DFT results

scheelite-type NaTcO4 (I41/a) by r²SCAN → mass density 3.76 g/cc, energy above the convex hull of competing phases -142 meV per atom, crystal binding energy relative to isolated atoms 4.88 eV atom⁻¹
LiCaSi2 (Pnma, no. 62) by r²SCAN → bulk modulus B 51 GPa